Calculated properties

crystal  symmetry  system  method  electron affinity (EA) [eV]  observed
SiO2 (silica)  Pna2_1, orthorhombic  (010)-oriented surface, t_film = 10.7 Å  DFT (r2SCAN)  3.82  SiO2 (amorphous): electron affinity 0.9 eV (298 K)